DFT results

* YIn7O12 (R-3): r²SCAN shear modulus of elasticity 66 GPa, Young's modulus 176 GPa
* tetragonal Ru4ZrHfSi2(100) slab (P4/mmm): r²SCAN (remark: may be polar) γ_surf 2.31 J/m2
* Be2C (Fm-3m), interstitial H: the study of a defect (r²SCAN, against HSE06's band edges) E_f(defect) at EF = (EV + EC)/2 for the most favorable chemical potentials 3.12 eV
* cubic ZnTl2O4 (Fd-3m): HSE06 computed bandgap 1.11 eV
* tetragonal OsGd2 (I4/mmm): r²SCAN+rVV10 shear modulus of elasticity 27 GPa, Young's modulus 70 GPa
* Cu2SiTe3 (Cmc21), interstitial H: r²SCAN, against HSE06's band edges donor depth below Ec 0.78 eV, acceptor ionization energy 0.10 eV, deepest defect transition level, from the nearer of the VBM and CBM 0.10 eV, ΔE_form(H_i, q = +1) at the VBM 1.42 eV
* orthorhombic Au2Ba2Ge (Immm): r²SCAN net spin moment 0.00 μB/atom
* monoclinic Cr8Sr5RbP8 (Cm): r²SCAN+rVV10 D_calc 4.03 g/cc, energy above the lowest-energy combination of other phases 52 meV/atom, cohesion energy 3.88 eV/atom, D(EF) 0.37 per eV per atom
* Co5Ge (C2/m): r²SCAN maximum atomic magnetic moment μ_max 1.92 μ_B, net magnetization 1.44 T, absolute value of the spin polarization at EF 58 %, energy by which FM order is favored over the best competing order 24.4 meV per magnetic atom
* monoclinic CuGe2P3(001) slab (Cc): r²SCAN (remark: may be polar) γ_surf 0.89 J/m2
* Na3SnGe2P3 (Cm): r²SCAN net spin moment 0.00 μB/atom
* orthorhombic Ta2TlKTe2O12(010) slab (Imm2): r²SCAN γ_surf 1.22 J/m2
* orthorhombic PbO: the single-layer tool (HSE06, on r²SCAN+rVV10's structure) band gap Eg of an isolated single layer at the HSE06 level 3.74 eV
* rhombohedral NbNaO2 (R-3m): GGA-PBEsol net spin moment 0.00 μB/atom
* tetragonal ZnCuRbTe2 (I-4m2): r²SCAN average volume per atom 28.5 Å³ per atom
* hexagonal FeLiO2(0001) slab (P6_3mc): r²SCAN (remark: may be polar) γ_surf 1.03 J/m2
* tetragonal AlGa2Hf (I-4m2): r²SCAN D_calc 8.51 g/cc, energy above the lowest-energy combination of other phases -14 meV/atom, cohesion energy 4.35 eV/atom, D(EF) 0.25 per eV per atom
* orthorhombic In2RhCa (Cmcm): r²SCAN formation energy per atom -0.63 eV/atom
* W5Ge3 (I4/mcm): r²SCAN A({001})/A_total from the Wulff construction 0.0 %
* tetragonal Ag2K4Se (I-42d): r²SCAN+rVV10 average volume per atom 34.9 Å³ per atom
* orthorhombic MoTiZnO6 (Pbcn): HSE06 formation energy per atom -2.26 eV/atom
* TiZn16Sn8Si7P32 (P-4): r²SCANh net spin moment 0.00 μB/atom
* Zr6Pd16Si7 (Fm-3m): r²SCAN formation energy per atom -0.79 eV/atom
* tetragonal AlLiC (P4/nmm): DD-r²SCANH computed bandgap 2.78 eV